Br$_2$Cu$_3$F$_6$Sn (C2/m) by r2SCAN+U => formation enthalpy -1.7 eV atom⁻¹
Au$_5$MgSr$_{12}$ (Immm) by DFT (r2SCAN) => formation enthalpy -0.5 eV atom⁻¹